At the CCSD(T)//PBE0-D3(BJ) level, the gas-phase reaction SiCp(OMe)3 → SiCp(OMe)2 + OMe (remark: not checked against measurements) shows a bond dissociation enthalpy at 298 K of 514.2 kJ/mol.

At the LDA on r2SCAN+rVV10 geometries level, the NbN/o-Hf₀.₅Zr₀.₅O₂/NbN stack in short circuit ((001)-oriented Pca2_1 film, N-terminated (111) electrodes) (8 cation planes thick, ordered alloy, rock-salt NbN strained to fit the film, abrupt single-domain model, polarization counted from cubic fluorite) (remark: the same calculation in HSE06 missed its lab check; an electrode reconstructed) shows a Schottky barrier for electrons ΦBn (P away from the contact) of 1.79 eV, a conduction-band offset from the electrode Fermi level (P toward the interface) of 3.05 eV, an EF − EV at the interface that the polarisation points away from of 2.29 eV and a depth of the valence-band maximum below the electrode Fermi level (P toward the interface) of 1.02 eV.

According to RPBE ΔSCF on r2SCAN+rVV10 geometries, a C atom (bonded to H and 2 C, and to 2 Ru of the surface) of intact adsorbed Ru(EtCp)2 on clean RuAl(110) surface (coverage 1.00 per nm²) (remark: not checked against measurements; partly dissociated, with a bond stretched by over 18%; at best metastable, as a reacted form is lower) has a ΔEB(C 1s) after adding the work function Φ of the adsorbate-free surface, relative to C bound to H, 2 C and Ru in gaseous (EtCp)2Ru (1.43, 1.43 and 2.18 Å from its non-H neighbors) of -0.59 eV.

At the scalar-relativistic Hartree-Fock level, an isolated pair of neutral O and Tl atoms (lowest electronic state found, head-on collision, by centre-of-mass energy) (remark: not checked against measurements) shows a distance of closest approach at 1000 eV of 0.503 angstrom and a distance of closest approach at 3000 eV of 0.3385 angstrom.

According to rev-vdW-DF2, Ir(CO)₂ dissociation into Ir(CO) and CO on the Si-terminated (011) surface of IrSi (lattice axes b < a < c) (remark: this method puts whole depositions too far uphill) has a surface reaction energy ΔE, each adsorbate in its own cell of 0.51 eV.

At the DFT-r2SCAN level, the hafnium-hydrogen pair (Hf_{Zr}–Hᵢ) in monoclinic zirconium oxide (charge +1, C1 symmetry, local vibrational mode: the highest of 2, mainly a stretch of O-H) (remark: the neighbours' giving way would lower it by roughly 2%) shows an anharmonic fundamental wavenumber without mode coupling of 3319 1/cm, an anharmonic first-overtone frequency of 6437 1/cm, an anharmonic v = 0 → 1 transition wavenumber on deuteration (H → D) of 2452 1/cm, an anharmonic isotopic frequency ratio ν_H/νD of 1.354 and an anharmonic frequency shift relative to the harmonic value of -5.5 %.

At the ωB97M-V//ωB97X-D3(BJ) level, a reaction intermediate of Rh(CH₂CHCH₂)(CO)₂ + SiH₂Cl₂ → RhCl(CO)₂ + SiH₂ClCH₂CHCH₂ (ligand exchange, gas phase) (singlet, whose only reacting bonds are the old Rh-C and the new Rh-Cl) (remark: not checked against measurements) shows a H_rel (298 K, separated reactants as zero) of 18.6 kJ/mol.

According to r2SCAN+rVV10, the reaction SiHCl3(g) → SiHCl2* + Cl* (dissociative adsorption) at the two atoms of one dimer (bare Si and bare Si) on otherwise chlorine-terminated Si(001) 2x1 surface (2.36 nm² cell) has a transition-state interatomic distance of the Si–Si bond made in the reaction of 2.91 angstrom, a d(Cl–Si) at the TS (bond formed) of 2.25 angstrom, a transition-state interatomic distance of the Si–Cl bond broken in the reaction of 2.27 angstrom and a minimum possible magnitude of the imaginary frequency at the saddle point of 81 1/cm.

According to RPBE//rev-vdW-DF2, NO overlayer on Rh(111) (1.01 nm² cell) has an adsorption energy per adsorbate averaged over the adlayer, 12.9 per square nanometre, negative if bound of -1.44 eV and an adsorption energy per adsorbate averaged over the adlayer, 15.9 per square nanometre, negative if bound of -0.97 eV.

According to r2SCAN+SOC + Boltzmann transport with a constant mean free path, shandite-type Pb₂Pd₃Se₂ (r2SCAN structure) (remark: not checked against measurements) has a three-axis-averaged transverse orbital Δρ/ρ(0) at Bℓ = 100 T nm (ℓ the mean free path) of 2.5 %, a three-axis-averaged transverse orbital Δρ/ρ(0) at Bℓ = 1000 T nm (ℓ the mean free path) of 86 %, a longitudinal orbital MR ratio [ρ(B) − ρ(0)]/ρ(0) at Bℓ = 100 T nm, three-axis mean of 1.0 % and a longitudinal orbital MR ratio [ρ(B) − ρ(0)]/ρ(0) at Bℓ = 1000 T nm, three-axis mean of 20 %.

According to PBEsol on HSE06 geometries, the carbon-vacancy pair (C_{Al}–V_{Al}) in corundum (aluminium oxide) (charge +2, spin 2, about C1 symmetry, nucleus: C with 3 O at 1.28 to 1.29 Å, part of the defect, 6.49 Å from the atom with the most spin) (remark: the ground state is unsure) has an isotropic ¹³C hyperfine coupling constant of -0.08 MHz, a b(¹³C) (where A∥ = a + 2b) of 0.17 MHz and a ∫(ρ↑ − ρ↓) dV over the atom's Voronoi cell of -0.001 electrons.

According to DFT-r2SCAN, interstitial hydrogen in amorphous indium zinc oxide (In:Zn = 1:2) (charge +1, as a hydroxyl whose O is bonded to Zn at 2.11 Å, Zn at 2.13 Å, In at 2.31 Å, with the next O 1.89 Å from H) (remark: a learned potential made the glass; this method's wavenumbers just missed their lab check) has a harmonic O–H stretch wavenumber of 3288 1/cm, a r(O–H) of 0.989 angstrom and a q_Bader(H) of 0.60 e.

According to DFT-r2SCAN, a Ga atom (bonded to 4 O; 3.05 Å from the defect) at interstitial H (charge -1; as a hydroxyl; nearest metals Ga at 2.3 Å, In at 2.6 Å, Zn at 3.0 Å, Ga at 3.1 Å and In at 3.1 Å) in InGaZnO₄ in a low-density amorphous state at 4.75 g/cm³ (remark: not checked against measurements; a learned potential made the glass; metals trap two of the electrons, and in HSE06 such forms are almost never as stable as charge +1; without the cell's charged background, about 0.2 eV higher per unit of positive charge; with the core hole its sign may differ) has a Ga 1s binding energy shift in the initial-state approximation, relative to the Ga mean in the pristine film of -0.11 eV and an initial-state Ga 1s core-level shift (CLS) from the same atom's binding energy in the pristine structure of -0.40 eV.

At the DFT-r2SCAN level, an O atom (bonded to 1 In, 2 Ga and 1 Zn; 2.64 Å from the defect) at an O vacancy (charge 0; the missing O was bonded to 3 In and 1 Zn; nearest metals Zn at 1.6 Å, In at 2.0 Å, In at 2.2 Å, In at 2.4 Å and In at 3.6 Å) in amorphous In-Ga-Zn oxide (In:Ga:Zn = 5:1:3) (remark: such values missed their lab check; a learned potential made the glass; it may ionize in a larger cell) shows a NQCC C_Q for ¹⁷O of 2.97 MHz and an electric-field-gradient (EFG) asymmetry η of 0.44.

At the ωB97X-D3(BJ) level, gaseous SF4Cl⁻ (singlet, anion of: chlorotetrafluorosulfur) shows a net Hirshfeld charge on the S atom of 0.40 e, a minimum Hirshfeld charge on a single F atom of -0.26 e, a maximum Hirshfeld partial charge among the F atoms of -0.11 e and a net Hirshfeld charge on the Cl atom of -0.58 e.

According to PBE0-D3(BJ)//ωB97X-D3(BJ), the gas-phase dissociation NiCl2(py) → NiCl(py) + Cl (py: pyridine) (remark: not checked against measurements) has a dissociation energy at 0 K of 3.42 eV.

At the binary-encounter-Bethe (BEB) theory on Hartree-Fock orbitals with an ωB97M-V threshold level, gaseous Si(OH)4 (name: tetrahydroxysilane) (remark: not checked against measurements; its ionization threshold is unsure) shows a peak total electron-impact ionisation cross-section of 9.26 Å² and an electron impact energy at maximum σ_ion of 96 eV.

According to r2SCAN+rVV10, a free-standing ZrO₂ slab (parent phase: tetragonal P42/nmc, orientation: (101), cation layers: 6) (indexed on a 3.6 × 3.6 × 5.2 Å cell, bare, doped with 1 Si for Zr per 45 Å² cell, dopants in the second cation layer) (remark: not checked against measurements) has a Si solution energy E_sol (α-cristobalite as source, monoclinic ZrO₂ as by-product) of 0.734 eV per Si and a ΔE_vac(doped) − ΔE_vac(undoped) with ΔE_vac taken as dopant-side face minus far face of 0.12 eV.

According to HISS, a nitrogen vacancy (V_{N}) in β-trisilicon tetranitride (P6₃/m, #176) (on the N site with 3 Si neighbours at a mean 1.74 Å, net spin 0 μB at charge -1 and 1 μB at charge -2, in a metastable form at charge -2) (remark: such values missed their lab check) has a vertical luminescence energy for conduction-band electron capture, initial defect charge -1 of 0.08 eV, a vertical photoionisation energy for electron release from charge state -2 of 1.88 eV, a vertical emission energy for radiative hole capture at charge state -2 of 4.74 eV and a vertical photoionisation energy for hole release from charge state -1 of 6.54 eV.

At the r2SCAN+rVV10//rev-vdW-DF2 level, Ni(PF₃)₄* on Ni/Si-terminated NiSi(111) with Si* preadsorbed at 13.0 nm⁻² (1.54 nm² cell) (remark: the same calculation in rev-vdW-DF2 missed its lab check on clean surfaces; the search may have missed a lower arrangement of the layer) shows a surface binding energy of the adsorbate, Eb (negative if bound) of -0.61 eV and an E_ads − E_ads(clean surface), positive if weaker of 0.02 eV.

At the HSE06//r2SCAN+rVV10 level, the removal of one surface atom as GaF3(g) on rearranged form of fluorinated β-Ga2O3(010), with terminal F and bridging F, after replacing 0.7 O per nm² by 2 F each (1.37 nm² cell) (remark: not checked against measurements; an upper bound) shows a removal energy of the most easily removed site found, with surface species providing any ligands of 2.90 eV.

According to DFT-r2SCAN, a Ga atom (with a share of the trapped electrons; neighbours O at 1.84, 1.90 and 2.01 Å; nearest metal Zn at 2.54 Å; 1.53 Å from the defect) at an O vacancy (charge 0; the missing O was bonded to 1 In, 1 Ga and 1 Zn; nearest metals Ga at 1.5 Å, Zn at 1.6 Å, In at 2.1 Å, In at 3.2 Å and In at 3.4 Å) in amorphous indium gallium zinc oxide with an atomic ratio of In:Ga:Zn = 4:2:3 (remark: a learned potential made the glass) has an additional s electron count in the atom's sphere compared with its defect-free value of 0.10.

At the PBEsol ΔSCF on HSE06 geometries level, an O atom (bonded to 1 Si at 1.62 Å and 2 In at 2.25 to 2.32 Å; 4.1 Å from the defect's centre; 0.5 Å into the amorphous InGaZnO4 from the interface) at an O vacancy with added H (charge +1; 2.8 Å into the amorphous SiO2 from the interface) in a stack of a-SiO₂/a-InGaZnO₄ stack (model 2) (remark: atoms' shifts narrowly missed their lab check; one small model of the interface; atoms move off their sites) shows an O 1s binding energy shift relative to the average inside the defect-free amorphous InGaZnO₄ of 0.93 eV, an initial-state part of ΔEB(O 1s) w.r.t. the mean EB of interior sites in amorphous InGaZnO₄ with the defect absent of 0.29 eV and an O 1s final-state shift, referenced to the mean peak position in the interior of the pristine amorphous InGaZnO₄ of 0.64 eV.

At the r2SCAN+rVV10 + harmonic transition-state theory on rescaled r2SCAN geometries and vibrations level, migration of the chlorine interstitial in iridium (Ir) (Fm3̄m, #225) (remark: not checked against measurements; the small cell strains the interstitial, raising its energy; the small cell strains the saddle, raising its energy; most of the impurity would be trapped at vacancies, so a measured diffusivity would be lower) shows a log₁₀[D(100 °C)/(m² s⁻¹)] of -34.8, a log₁₀[D(400 °C)/(m² s⁻¹)] of -22.1, a log₁₀[D(800 °C)/(m² s⁻¹)] of -16.2, a diffusion Ea (local Arrhenius slope, 400 °C) of 2.11 eV and a log₁₀[D₀/(m² s⁻¹)] at 400 °C of -6.3.